Simulation summary

Within harmonic transition-state theory on RPBE//rev-vdW-DF2, the reaction Ru(CH2CHCHCH2)(PhEt)* → Ru(cyclo[C(CHCH3)CHCHCHCHCH])(CH2CHCHCH2)* + H* on Ru(10-11) (PhEt: ethylbenzene) is found to have a reactive sticking coefficient at 300 °C (log10) of 0.0.

Within harmonic transition-state theory on rev-vdW-DF2, HCHO* → CH₂* + O* on Mo(110) already carrying 10.7 × 10¹⁴ F adatoms/cm² (1.12 nm² of surface per periodic cell) (remark: this method missed its lab check on clean surfaces' barriers; the layer has a lower arrangement that the search missed; the layer rearranges into a higher form than its reference, and a lower one may exist; any barrier to entering the layer is left out) is found to have a log₁₀ of the reaction probability per gas-surface collision at 300 °C, without blocking by the layer of 0.0.

Within harmonic transition-state theory on optB88-vdW//rev-vdW-DF2, the reaction Rh(EtCp)(cod)* → Rh(cyclo[CCH2CH2CHCHCH2CH2CH])(EtCp)* + H* on Rh(211) precovered with 7.9 NH per nm² (1.78 nm² cell, cod: 1,5-cyclooctadiene) (remark: the same calculation in rev-vdW-DF2 missed its lab check on clean surfaces' barriers; any barrier to entering the layer is left out; may be too fast, as any rise to the separated fragments isn't counted) is found to have a log₁₀ of the reaction probability per gas-surface collision at 300 °C, without blocking by the layer of -0.7.